Within PET-OMat-S (machine-learned potential), the (010) surface of Ru5Rh (Cm) (5.4 Å film) is found to have a surface energy of 3.1 J/m2. Within MS1, the (001) surface of monoclinic Mg₃WO₆ (P2₁/c, no. 14) (film 11.3 angstroms in thickness) (remark: doubtful: it includes the strain energy of another functional's geometry) is found to have a surface energy of 1.2 J/m2. The (100) surface of tetragonal HfAuAg (P4/nmm, no. 129) (film 6.9 angstroms in thickness) was studied in GGA-PBEsol, where its surface energy equals 1.8 J/m2. The (11-20) surface of Cu7Al (R-3m) (5.2 Å film) was studied in EAM (force field), where its surface energy equals 1.6 J/m2. Within r²SCAN+rVV10, the (010) surface of orthorhombic K₂VCl₃F (Immm, no. 71) (film 12.2 angstroms in thickness) (remark: not the ground state; doubtful: it includes the strain energy of another functional's geometry) is found to have a surface energy of 0.4 J/m2. The (110) surface of Rh4CoNi4 (I4/mmm) (10.8 Å film) was studied in r²SCAN (remark: doubtful: it includes the strain energy of another functional's geometry), where its surface energy equals 2.3 J/m2. The (0001) surface of rhombohedral Ag₈Cu (R3̄, no. 148) (film 13.8 angstroms in thickness) was studied in MEAM (force field), where its surface energy equals 0.8 J/m2. Within GGA-PBEsol, the (10-10) surface of Cu2Si (P-62m) (15.9 Å film) is found to have a surface energy of 1.3 J/m2.